DFT results

- single chlorine atom on a pristine suspended single-layer 1H-MoS2 membrane: rev-vdW-DF2 on r2SCAN+rVV10 geometries (remark: r2SCAN+rVV10 missed the one such barrier measured; bonds of the sheet break open; new bonds form within the sheet; partly strain, at r2SCAN+rVV10's lattice constant) TS energy for crossing the sheet (free-atom reference) 6.59 eV, energy relative to ½ Cl2 at the transition state for passing through 8.01 eV